Simulation summary

| formula | space group | functional | result |
|---|---|---|---|
| NiAu2Zn | P4mm | r2SCAN | total DOS at the Fermi energy calculated with SOC 0.43 per eV per atom |
| Ti₂PdPt₃ | Cmmm, #65 | r2SCAN | total DOS at the Fermi energy calculated with SOC 0.55 per eV per atom |
| Ba₃Pt₄As₄ | Immm, #71 | r2SCAN | total DOS at the Fermi energy calculated with SOC 0.38 per eV per atom |
| TaVRh | P4mm, #99 | r2SCAN | total DOS at the Fermi energy calculated with SOC 0.62 per eV per atom; cohesion energy calculated with SO coupling 6.16 eV/atom |
| Sr3Mg2Bi4 | C2/m | r²SCAN+rVV10 | total DOS at the Fermi energy calculated with SOC 0.18 per eV per atom |
| Hf₂Pd₄ZnAl | P3̄m1, #164 | r2SCAN | total DOS at the Fermi energy calculated with SOC 0.58 per eV per atom |
| Li₂Mg₃Au₂Cd | P4̄m2, #115 | r2SCAN | total DOS at the Fermi energy calculated with SOC 0.30 per eV per atom |
| LiYPt2Ga2 | P-3m1 | r2SCAN | total DOS at the Fermi energy calculated with SOC 0.41 per eV per atom |
| CaLa2Pt4Ga3 | P-4m2 | r2SCAN | total DOS at the Fermi energy calculated with SOC 0.64 per eV per atom |
| Ta₃Mo₂Cr | Cmmm, #65 | r2SCAN | total DOS at the Fermi energy calculated with SOC 0.68 per eV per atom |
| IrPtGe₂ | P2₁/m, #11 | r2SCAN | total DOS at the Fermi energy calculated with SOC 0.15 per eV per atom |
| CuGaSn | R3̄m, #166 | r2SCAN | total DOS at the Fermi energy calculated with SOC 0.33 per eV per atom |
| Ni₂PdSn₄ | R3̄m, #166 | r2SCAN | total DOS at the Fermi energy calculated with SOC 0.32 per eV per atom |
| MnNi4Sb | C2/m | r2SCAN | total DOS at the Fermi energy calculated with SOC 0.50 per eV per atom |
| MgHf₄Pd₁₅ | P4/mmm, #123 | r2SCAN | total DOS at the Fermi energy calculated with SOC 0.22 per eV per atom |
| Sc3RuPt2Ge3 | Amm2 | r2SCAN | total DOS at the Fermi energy calculated with SOC 0.48 per eV per atom |